Simulation summary

SevenNet-l3i5 (machine-learned potential) gives BaZrN2O8 (space group P-3m1) an E_f of -1.3 eV per atom.

GGA-PBEsol predicts that TaIr5 (space group Cmmm, orthorhombic) has an E_f of -0.4 eV per atom.

r²SCAN predicts that Nb4AuSiC2 (space group P-6m2, hexagonal) has an E_f of -0.6 eV per atom.

RPA@r2SCAN predicts that BaPt5 (space group P6/mmm, hexagonal) has an E_f of -0.5 eV per atom.

GGA-PBEsol predicts that K4ZnSb2 (space group R-3m) has an E_f of -0.4 eV per atom.

optB88-vdW gives CsLi2SbBr6 (space group R-3, rhombohedral) an E_f of -1.7 eV per atom.

rev-vdW-DF2 gives Ag3Ga3S3Te2Se (space group P31m, trigonal) (remark: doubtful: it includes the strain energy of another functional's geometry) an E_f of -0.1 eV per atom.

GGA-PBEsol predicts that CuYTe2 (space group I-42d, tetragonal) has an E_f of -0.6 eV per atom.

SOGGA predicts that Zr6Zn4InSn (space group I4/mmm, tetragonal) has an E_f of -0.3 eV per atom.

GGA-PBEsol predicts that half-Heusler TaPtGa has an E_f of -0.6 eV per atom.

PET-MAD-S 1.6 (machine-learned potential) predicts that Ba2CuAgGe6 (space group Amm2, orthorhombic) has an E_f of -0.4 eV per atom.

r2SCAN+D3(BJ) predicts that Ca2AlBiO6 (space group I4/m, tetragonal) has an E_f of -2.5 eV per atom.